Simulation summary

Task: estimate the rev-vdW-DF2 result for substitutional S on the As site (S_As) (next to 2 Cd and 2 Sb) in Cd2SbTaAs4 (space group Pmm2) (1 in 16) (remark: doubtful: it includes the strain energy of another functional's geometry).
Answer: substitution energy -0.69 eV

Q: What does MACE-MPA-0 (machine-learned potential) give for substitutional Zr on the Al site (Zr_Al) (6-fold site) in InAlO3 (space group P1) (1 in 6)?
A: The substitution energy is -1.15 eV.